[r²SCAN+rVV10] Zn4/Cu(111), lowest-energy flat-lying configuration: shortest Zn-Zn distance within the cluster = 2.59 Å, shortest distance to a surface Cu atom = 2.40 Å, net Bader charge on the cluster = 0.48 e, net Hirshfeld spin moment on the cluster = 0.0 μB, adhesion energy against the free cluster frozen in this shape (positive if bound) = 5.88 eV
[r²SCAN+rVV10] 2-atom zinc cluster on oxygen-covered Ru(0001) (1/4 monolayer, hcp hollows, 2×2), minimum-energy piled-up or vertical arrangement (remark: the slab's magnetism may be an artefact): shortest Zn-Zn distance within the cluster = 2.43 Å, shortest distance to a surface Ru atom = 2.54 Å, net Bader charge on the cluster = 0.45 e, net Hirshfeld spin moment on the cluster = 0.0 μB, adhesion energy against the free cluster frozen in this shape (positive if bound) = 2.33 eV
[r²SCAN+rVV10] Zn_6 cluster on α-cristobalite SiO2(101) with 4.9 single silanols per nm², lowest-energy flat-lying configuration (remark: the flat form isn't level): shortest Zn-Zn distance within the cluster = 2.52 Å, shortest distance to a surface O atom = 2.70 Å, net Bader charge on the cluster = 0.18 e, net Hirshfeld spin moment on the cluster = 0.0 μB, adhesion energy against the free cluster frozen in this shape (positive if bound) = 0.99 eV
[r²SCAN+rVV10] a 5-atom Zn cluster on monolayer 1T-HfS2, lowest heaped or upright form: shortest Zn-Zn distance within the cluster = 2.33 Å, shortest distance to a surface S atom = 2.44 Å, net Bader charge on the cluster = 1.37 e, net Hirshfeld spin moment on the cluster = 0.0 μB, adhesion energy against the free cluster frozen in this shape (positive if bound) = 3.23 eV